Calculated properties

Pt₆Pd₅Si (space group Cmmm) | r2SCAN | calculated density 16.16 g/cc | mean NN distance 2.696 Å | lattice parameter along the a axis 3.879 Å | length of lattice vector b 11.91 Å | c-axis length 7.696 Å | average distance from the Pd site to its 12 nearest neighbors 2.768 Å
ordered Hg₀.₇₅Zn₀.₂₅S (space group Amm2), Ima2 site ordering | HSE06 | calculated density 6.755 g/cc | mean NN distance 2.462 Å | lattice parameter along the a axis 4.092 Å | length of lattice vector b 8.207 Å | c-axis length 11.64 Å
Ca₂Ag (space group P-62m) | r2SCAN | calculated density 3.391 g/cc | mean NN distance 3.207 Å | lattice parameter along the a axis 8.267 Å | c-axis length 4.667 Å | minimum Ag–neighbor distance d_min 3.118 Å
V₃Co₂Ga₃ (space group P-62m) | r2SCAN | calculated density 7.681 g/cc | mean NN distance 2.498 Å | lattice parameter along the a axis 6.684 Å | c-axis length 2.681 Å | average distance from the V site to its 12 nearest neighbors 2.614 Å
Mn₃Ag₂ (space group I4/mmm) | r2SCAN | calculated density 7.774 g/cc | mean NN distance 2.810 Å | lattice parameter along the a axis 2.819 Å | c-axis length 20.46 Å | average distance from the Mn site to its 8 nearest neighbors 2.809 Å
Y₃As₂Bi (space group P-3m1), P-3m1-type order, 17% pairs of dissimilar atoms | r2SCAN | calculated density 6.463 g/cc | mean NN distance 2.965 Å | lattice parameter along the a axis 4.209 Å | c-axis length 20.95 Å
Ru₂PdNiSiGe₃ (space group P1), P1-type order, 50% pairs of dissimilar atoms | r2SCAN | calculated density 8.822 g/cc | mean NN distance 2.420 Å | lattice parameter along the a axis 6.345 Å | length of lattice vector b 6.484 Å | c-axis length 7.168 Å
BaSbS₂F (space group P2₁/c) | r²SCAN+D3(BJ) | calculated density 4.468 g/cc | mean NN distance 2.504 Å | lattice parameter along the a axis 13.66 Å | length of lattice vector b 6.183 Å | c-axis length 6.040 Å | angle between the a and c axes of the conventional cell 94.14 deg
Rb2PdSSe (space group C2/m), C2/m order with 50% unlike pairs | HSE06 | calculated density 4.572 g/cc | mean NN distance 2.825 Å | lattice parameter along the a axis 13.47 Å | length of lattice vector b 10.06 Å | c-axis length 8.398 Å | angle between the a and c axes of the conventional cell 97.62 deg
C15 NbCo₂ (space group Fd-3m), uniaxially strained by -1.5% along [001] | r2SCAN | calculated density 9.486 g/cc | mean NN distance 2.476 Å | minimum distance from Co to its nearest neighbors 2.346 Å | longest Co bond length in the first coordination shell 2.370 Å | strain averaged over the two transverse directions 0.482 %
Sn₃Se₂Te₄ (space group P-3m1) | rVV10 | calculated density 6.213 g/cc | mean NN distance 3.027 Å | lattice parameter along the a axis 4.322 Å | c-axis length 16.93 Å | average distance from the Sn site to its 6 nearest neighbors 3.035 Å
Mg₃Pd₄Sn₂ (space group P-3m1) | r2SCAN | calculated density 7.948 g/cc | mean NN distance 2.747 Å | lattice parameter along the a axis 4.537 Å | c-axis length 8.625 Å | average distance from the Sn site to its 14 nearest neighbors 2.989 Å
Ti₃Nb₃Pt₂ (space group Pmm2) | r2SCAN | calculated density 10.17 g/cc | mean NN distance 2.616 Å | lattice parameter along the a axis 5.103 Å | length of lattice vector b 5.112 Å | c-axis length 5.083 Å | average distance from the Ti site to its 14 nearest neighbors 2.962 Å
WSn₂S₄Se₂ (space group P1), P1 site ordering | r²SCAN+rVV10 | calculated density 5.670 g/cc | mean NN distance 2.489 Å | lattice parameter along the a axis 6.928 Å | length of lattice vector b 7.439 Å | c-axis length 9.348 Å
Hf2TaW6 (space group C2/m) | r2SCAN | calculated density 17.78 g/cc | mean NN distance 2.760 Å | lattice parameter along the a axis 13.34 Å | length of lattice vector b 4.553 Å | c-axis length 5.394 Å | angle between the a and c axes of the conventional cell 110.6 deg
LaCdPSe (space group R-3m) | r2SCAN (remark: doubtful: two programs disagree under PBEsol) | calculated density 5.343 g/cc | mean NN distance 2.774 Å | lattice parameter along the a axis 4.423 Å | c-axis length 39.76 Å | average distance from the Se site to its 4 nearest neighbors 3.172 Å